First-principles data

Formula  Symmetry  System  Functional  Remark  Result  experimental value
Ga3N2P  P3m1  -  PBE+SOC  doubtful: it includes the strain energy of another functional's geometry  heat of formation -0.32 eV atom⁻¹  -
high-temperature clinoenstatite (MgSiO3)  C2/c  -  GGA-PBE  -  E − E(Ibam) -25.15 meV atom⁻¹  -
Pd2PtCoSi4  Pm, no. 6  -  GGA-PBE  -  volume per atom 14.3 Å3/atom  -
Al2SbAs  P-4m2  on the lattice of Ga2SbAs  SevenNet-0 (machine-learned potential)  -  C44 27.74 GPa; isotropic Poisson ratio (VRH) 0.321; longitudinal wave speed cL in a polycrystal 4.633 km s⁻¹; S-wave velocity of the polycrystalline material 2.381 km s⁻¹; Debye temperature from elastic constants 265.5 K  -
α-quartz SiO2  P3221  -2% biaxial strain in the (0001) plane  PET-MAD-S 1.6 (machine-learned potential)  -  lowest ω_opt(Γ) (< 0 if imaginary) 133.2 cm-1  -
ZnFe5O8  F-43m, no. 216  ε_[110] = +2.4%, uniaxial  GGA-PBE  -  volume per atom 10.9 Å3/atom  -
wurtzite BeSe  -  -  r²SCAN  -  calculated min. direct gap 4.594 eV  BeSe (zincblende, F-43m): smallest direct gap = 5.5 eV (direct gap at zone centre)
ordered Ta0.25Nb0.75WMo  Cm, no. 8  ε_[100] = +3%, uniaxial  GGA-PBE  -  E_strained − E_unstrained 11.14 meV atom⁻¹; uniaxial stress (tension positive) 6.800 GPa  -
FeBi2RuO6  R3, no. 146  -  GGA-PBEsol  -  DOS within ~0.2 eV of EF 0.674 states/eV per atom; maximum local spin moment 3.599 μ_B  -
Cs4SnGeBr12  R-3m  +2.25% shear strain between [1-100] and [0001]  GGA-PBEsol  -  calculated bandgap 0.96 eV  -
ordered Ga0.375Al0.625As  P3m1, no. 156  -  r²SCAN  -  a-axis length 4.001 Å; cell length c 26.34 Å; crystal density 4.289 g/cm3; average nearest-neighbor distance ⟨dNN⟩ 2.454 Å; shortest As–X distance (X in the first shell) 2.451 Å; maximum first-shell As–neighbour separation r_max 2.466 Å  -
CGeSi14  P-42m, no. 111  -  PET-OMAD-S (machine-learned potential)  -  compression modulus 96 GPa  -
HfZrS4  P-3m1  -0.8% biaxial strain in the (0001) plane  HSEsol  -  calculated bandgap 1.36 eV  -
NiMo2  Fm-3m, no. 225  -  GGA-PBE  -  calculated bandgap 0.00 eV  -
TiMo  Cmmm  +2% uniaxial strain along [001]  MACE-MPA-0 (machine-learned potential)  without LO-TO splitting  maximum zone-center phonon frequency (no LO-TO splitting) 222 cm-1  -
Pd9Fe3Dy2P7  Pm, no. 6  -  GGA-PBE  -  volume per atom 15.2 Å3/atom  -